Calculated properties

According to r²SCAN, fluorite-type strontium dichloride has a shear modulus of 15 GPa and a Young's modulus (Y) of 40 GPa. Measurements on SrCl2 (Fm-3m) find a shear modulus of 14.69 GPa (fluorite, 300 K, Hill average from single-crystal constants, resonance).

According to r²SCAN, cubic magnesium dioxide has a shear modulus of 94 GPa and a Young's modulus (Y) of 230 GPa.

According to r²SCAN, Ti4Zn2O (#227) has a shear modulus of 72 GPa and a Young's modulus (Y) of 187 GPa.

According to r²SCAN, MnGaB (Cmcm) has a shear modulus of 78 GPa and a Young's modulus (Y) of 191 GPa.

At the r²SCAN+rVV10 level, AgMg2InSe4 (#31) shows a shear modulus of 14 GPa and a Young's modulus (Y) of 39 GPa.

According to r²SCAN+U, AcVO4 (#141) has a shear modulus of 29 GPa and a Young's modulus (Y) of 79 GPa.

At the r²SCAN level, CsYMnSe3 (#63) shows a shear modulus of 16 GPa and a Young's modulus (Y) of 40 GPa.

At the r²SCAN level, Ru3Al2Si (#65) shows a shear modulus of 132 GPa and a Young's modulus (Y) of 335 GPa.

At the r²SCAN level, LiCaSb (#62) shows a shear modulus of 29 GPa and a Young's modulus (Y) of 70 GPa.

At the r²SCAN level, Ga4As3N (#215) shows a shear modulus of 52.5 GPa and a Young's modulus (Y) of 131 GPa.

At the r²SCAN+rVV10 level, yttrium triiodide (#148) shows a shear modulus of 7 GPa and a Young's modulus (Y) of 19 GPa.

At the r²SCAN+rVV10 level, LiAuSe2 (#12) shows a shear modulus of 15 GPa and a Young's modulus (Y) of 41 GPa.

At the r²SCAN level, NiRhP (#129) shows a shear modulus of 89 GPa and a Young's modulus (Y) of 238 GPa.

According to r²SCAN, Pd5Se4 (#14) has a shear modulus of 30 GPa and a Young's modulus (Y) of 82 GPa.

At the r²SCAN level, Na2O (Fm-3m) shows a shear modulus of 34.8 GPa and a Young's modulus (Y) of 85.5 GPa.

According to r²SCAN, Al2CS (#166) has a shear modulus of 28 GPa and a Young's modulus (Y) of 69 GPa.